First-principles data

surface reaction CH3CH2C(O)CHCHCHCH(ads) + O(ads) → CH3CH2C(O)CHCHCCH(ads) + OH(ads) on Mo(110) by rev-vdW-DF2 (remark: not checked against measurements) → surface reaction energy ΔE, each adsorbate in its own cell 0.45 eV
pristine Ru(0001), reaction [C5H7O2]* + Ru(chd)(CO)3 → [C5H7O2]Ru(chd)(CO)2* + CO (Ru(chd)(CO)3 = tricarbonyl(1,3-cyclohexadiene)ruthenium) at a full inhibitor layer of acetylacetone (enol) (bound by Hacac → C5H7O2* + ½ H2; 2.5 per nm²), less one molecule per cell,, 1.57 nm² of surface per supercell by rev-vdW-DF2//r2SCAN+rVV10 (remark: not checked against measurements) → reaction energy to the adsorbed products, relative to the separated reactants -1.00 eV, energy of the separated products relative to the separated reactants 0.81 eV
a-Al2O3 with an OH site density of 7.2 sites/nm², reaction O-H* + Hf(OtBu)4 → O-Hf(OtBu)3* + tBuOH (Hf(OtBu)4 = tetrakis(tert-butoxo)hafnium), 2.22 nm² of surface per supercell by r2SCAN+rVV10 (remark: not checked against measurements; one patch of a glass that a learned potential made; other bonds change too; the slab has a lower form) → reaction energy to the adsorbed products, relative to the separated reactants -2.32 eV, energy of the separated products relative to the separated reactants -1.55 eV, energy of desorption of the volatile product 0.77 eV
fluorinated monoclinic HfO2(-111) surface at a F coverage of 18.3 nm⁻², ligand transfer F* + GeCl4 → Cl* + GeFCl3, which hands Cl to a top Hf atom (originally bonded to 5 F and 3 O), periodic surface cell, 1.31 nm² in area by rev-vdW-DF2//r2SCAN+rVV10 (remark: not checked against measurements; other bonds change too; the product has a lower form; the starting site has a lower form; the surface is metastable, as it has a lower form) → net reaction energy including product desorption, relative to the separated reactants 1.37 eV, E_des(product) 0.93 eV
bare TiN(100), reaction [C2H5O]* + MoCl5 → Cl* + [C2H5O]MoCl4 at a full inhibitor layer of ethanol (bound by EtOH → C2H5O* + ½ H2; 6.7 per nm²), 1.78 nm² cell by optB88-vdW//r2SCAN+rVV10 (remark: not checked against measurements; the separated products may be too high) → energy of the separated products relative to the separated reactants -0.48 eV
(101) surface of α-cristobalite SiO2 at a coverage of 4.9 NH2 nm⁻², reaction NH2* + aniline → NHPh* + NH3, 1.63 nm² of surface per supercell by rev-vdW-DF2//r2SCAN+rVV10 (remark: not checked against measurements; the slab has a lower form; the surface is metastable, as it has a lower form) → reaction energy to the adsorbed products, relative to the separated reactants -0.60 eV, energy of the separated products relative to the separated reactants -0.20 eV, energy of desorption of the volatile product 0.40 eV
reaction cyclo[CCHCHCHCH]* → CHCHCHCHC* on Si-terminated tetragonal MoSi2(112) by rev-vdW-DF2 (remark: not checked against measurements; the surface itself rearranges) → surface reaction energy ΔE, each adsorbate in its own cell -0.31 eV
NH2/NH-terminated amorphous Si3N4 (4.3 NH2/nm², 4.3 NH/nm²), reaction N-H* + SiH3Cl → N-SiH3* + HCl, 1.16 nm² of surface per supercell by ωB97M-V//r2SCAN+rVV10 (remark: not checked against measurements; its edge-sharing tetrahedra may be unusually reactive; one patch of a glass that a learned potential made; the slab has a lower form) → energy of the separated products relative to the separated reactants 0.13 eV
hydrogenated amorphous silicon carbide (SiC:H) with 42% H (modelled as Si40C44H60), reaction Si-H + HCl → Si-Cl + H2 of one molecule with one Si-H bond, at one 1.49 Å bond picked for a low transition state and for a low product, with the attacked Si bonded to 1 H and 3 C, and the leaving H to 1 Si by PBE0-D3(BJ) on r2SCAN+rVV10 geometries (remark: the same calculation in r2SCAN+rVV10 missed its lab check on reaction energies; the glass is a bond-switching model) → reaction energy (relative to the gas-phase molecule and pristine glass, by-product in the gas phase, negative if exothermic) -1.07 eV
the reaction SiFI* → SiI* + F* on Si-terminated CoSi2(111) by r2SCAN+rVV10//rev-vdW-DF2 (remark: not checked against measurements) → surface reaction energy ΔE, each adsorbate in its own cell -0.03 eV
pristine W(110), reaction HfCp(NMe2)3 → Hf(C5H5)(NMe2)2* + NMe2* (HfCp(NMe2)3 = (cyclopentadienyl)tris(dimethylamido)hafnium) at a full inhibitor layer of diethyl sulfide (bound by Et2S → C2H5S* + C2H5*; 2.7 per nm²), 1.48 nm² of surface per supercell by rev-vdW-DF2//r2SCAN+rVV10 (remark: not checked against measurements; a product has no bond to the surface, and might desorb; the inhibitors move aside, over an unknown barrier) → reaction energy to the adsorbed products, relative to the separated reactants 1.39 eV
reaction Al(CH2CHCH2)(N(CH3)2)2* → Al(CH2CHCH2)(N(CH3)2)* + N(CH3)2* on Al/Co-terminated CoAl(110) by rev-vdW-DF2 (remark: this method puts whole depositions too far uphill; the program warned about an electronic state) → surface reaction energy ΔE, each adsorbate in its own cell 0.16 eV
elementary step Rh(CH2CHCH2)(CH2CHCH)* + * → Rh(CH2CHCH2)* + CH2CHCH* on Rh(111) by RPBE//rev-vdW-DF2 (remark: this method puts whole depositions too far uphill) → surface reaction energy ΔE, each adsorbate in its own cell 0.10 eV
loss of one H atom from adsorbed CH3CCH3 to the Ni/Si-terminated NiSi(111) surface, leaving CH3CCH2* and H* by r2SCAN+rVV10//rev-vdW-DF2 (remark: not checked against measurements) → surface reaction energy ΔE, each adsorbate in its own cell -1.13 eV
reaction Cu(acac)2* → Cu(CH3C(O)CHC(CH2)O)(acac)* + H* on Al-terminated θ-CuAl2(001), acac: acetylacetonate by rev-vdW-DF2 (remark: this method puts whole depositions too far uphill; a bond is so stretched that an adsorbate may be little more than its pieces; the surface itself rearranges) → surface reaction energy ΔE, each adsorbate in its own cell -0.73 eV
clean (001) surface of C54-type TiSi2, reaction aniline → NHPh* + H* (by N-H scission, with further changes of bonds), 1.57 nm² of surface per supercell by r2SCAN+rVV10 (remark: not checked against measurements; other bonds change too; the slab has a lower form) → reaction energy to the adsorbed products, relative to the separated reactants -1.74 eV
otherwise H-covered 4H-SiC(000-1) with bilayer steps, reaction SiH2(g) → SiH2* (addition to dangling bonds; one Si atom bonds to the bare site) at a bare Si atom at a step's edge, a neighbouring Si bears H, 2.62 nm² cell by ωB97M-V//r2SCAN+rVV10 (remark: not checked against measurements; a structure isn't fully relaxed) → product energy referenced to the separated reactants -2.52 eV
HCOOH* → COOH* + H* on Ir(111) already carrying 11.6 × 10¹⁴ F adatoms/cm², slab area 1.03 × 10⁻¹⁴ cm² per cell by optB88-vdW//rev-vdW-DF2 (remark: not checked against measurements) → surface reaction energy ΔE, each adsorbate in its own cell -0.18 eV